Simulation summary

Crystal & Symmetry & Case & Method & Result \\
\hline
CuSnAs2 & I-42d, No. 122 & - & PBEsol & density of states within about 0.2 eV of the Fermi level 0.495 states/eV per atom; shear modulus (Hill average) 13.25 GPa; Young's modulus (Hill average) 37.37 GPa; elastic constant C11 76.21 GPa; elastic constant C12 67.75 GPa; elastic constant C13 62.84 GPa \\
MoSi2-type Au2Al & - & under biaxial strain of +0.5% in the (001) plane & rSCAN & density of states within about 0.2 eV of the Fermi level 0.231 states/eV per atom; mean Fermi velocity 12.14 10⁵ m/s \\